Simulation summary

PBEsol predicts that tetragonal SrSnO3 (I4/mcm) (at 3 GPa) has a median optical excitation energy of 8.747 eV.
r2SCAN gives W2AlInO8 (Cm, No. 8) a median optical excitation energy of 5.764 eV.
r2SCAN predicts that Zn2Hg2SSe2Te (Amm2) has a median optical excitation energy of 3.966 eV.
r2SCAN gives AgAlO2 (Pna21) (-1% biaxial strain in the (001) plane) a median optical excitation energy of 8.419 eV, an elastic strain energy of 1.360 meV/atom and a direction-averaged in-plane stress σip (positive for tension) of -1.543 GPa.